Calculated properties

* gaseous Mn(OH)(Me-amd), name: (N,N'-dimethylacetamidinato)(hydroxo)manganese: binary-encounter-Bethe (BEB) theory on G0W0 levels//ωB97X-D3(BJ) (remark: not checked against measurements) electron-impact ionization rate constant (Maxwellian EEDF, Te = 2 eV) 7.4e-16 m³/s, electron-impact ionization rate constant (Maxwellian EEDF, Te = 3 eV) 5e-15 m³/s, electron-impact ionization rate constant (Maxwellian EEDF, Te = 5 eV) 3e-14 m³/s, electron-impact ionization rate constant (Maxwellian EEDF, Te = 10 eV) 1.5e-13 m³/s